compound & space group & method & remark & energy of mixing from PbCd2Sn2S5 and PbHg2Sn2S5 in the I4/mmm structure [meV/atom] \\
\hline
PbCdHgSn2S5 & I4mm, #107 & r2SCAN+rVV10 & doubtful: the cell and its end members may not have kept one structure & -4.615 \\